Ni2GeSi (Pmc21), (010) surface, 11.5 Å film by PBE => mean distance to the nearest neighbour 2.305 Å, distance between the film's outermost nuclei 9.993 Å, shortest distance between two atoms 2.229 Å